Computed values

Formula & Symmetry & Case & Theory & Result \\
\hline
hexagonal ScAl3C3 & No. 194 & - & r2SCAN & density 3.32 g/cm³; energy above competing phases -83 meV/atom; cohesive energy 5.87 eV/atom \\
SrScZrN3 & Pmmn & - & r2SCAN & density 5.01 g/cm³; energy above competing phases 129 meV/atom; cohesive energy 5.95 eV/atom \\
Rh2Sb2Se5 & Cm & no spin & r²SCAN+rVV10 & density 6.41 g/cm³; cohesive energy 3.67 eV/atom; states at Fermi level 0.33 per eV per atom \\
Fe2CuBe2Al & P4/mmm & no spin & r2SCAN & density 6.11 g/cm³; cohesive energy 4.04 eV/atom; states at Fermi level 1.057 per eV per atom \\